Simulation summary

the rubidium potassium palladium carbide RbK3Pd2C4 in No. 6 was studied in r²SCAN+rVV10, where its bulk modulus K equals 39 GPa. P4 Si2 Sr1 Yb1 in No. 5 was studied in r²SCAN+rVV10, where its bulk modulus K equals 60 GPa.